First-principles data

F on O's site next to Y on Ti's site in anatase TiO2 [I41/amd] (charge 0, atom: F with 2 Ti at 2.15 to 2.17 Å, 1 Y at 2.25 Å and 6 O at 2.67 to 2.73 Å, part of the defect) was studied in PBEsol ΔSCF on r2SCAN geometries (remark: such values missed their lab check, which had only other elements), where its F 1s BE shift referenced to the fluorine-on-oxygen defect with charge +1 equals -0.32 eV.

An F atom (in F5Mo; bonded to Mo, and to Rh of the surface; F-Mo 1.94 Å, F-surface Rh 2.27 Å; one of 2 alike) of the adsorbed product of the step MoF6 → MoF5* + F* on clean Rh(111) (adsorbed at a surface density of 1.01 × 10¹⁴ per cm²) was studied in r2SCAN ΔSCF on r2SCAN+rVV10 geometries (remark: not checked against measurements; the product may have lower forms), where its F 1s binding energy plus the adsorbate-free surface's work function minus the 1s binding energy of F bonded to Mo in gaseous MoF₆ equals -4.23 eV, its initial-state F 1s chemical shift referenced to Mo-bonded F in the free MoF₆ molecule, after adding the surface's pre-adsorption work function equals -1.41 eV and its final-state contribution to the F 1s core-level shift relative to F bonded to Mo in gas-phase MoF₆, with the work function of the adsorbate-free surface added equals -2.82 eV.